Formula, Symmetry, Method, Square root of the mean-square Fermi velocity [×10⁶ m/s], Logarithmic average phonon frequency ω_log [meV], Root-mean-square phonon energy ħω_2 weighted by electron–phonon coupling [meV], λ⟨ω²⟩ [meV²], Median phonon energy weighted by α²F(ω)/ω [meV], Phonon cutoff energy [meV]
tetragonal SrPtGe₃, I4mm, r²SCAN, 0.79, 14, 17, 120, 14, 30
rhombohedral vanadium aluminum carbide, R3m, r²SCAN, 0.34, 32, 42, 680, 32, 90
orthorhombic Ag₃Sn, Imm2, r²SCAN, 1.18, 8.4, 10, 43, 8.4, 20
Ru2Si, Pnma, r²SCAN, 0.31, 19, 23, 250, 19, 48
Mg4Ir7As6, Im-3m, PBEsol with spin–orbit coupling, 0.36, 13, 16, 95, 13, 37
TiNiIr, P63/mmc, r²SCAN, 0.36, 19, 22, 190, 19, 39
C40 tantalum disilicide, -, PBEsol with spin–orbit coupling, 0.43, 24, 29, 350, 20, 52
HfCuGe2, P4/nmm, r²SCAN, 0.63, 17, 19, 160, 17, 31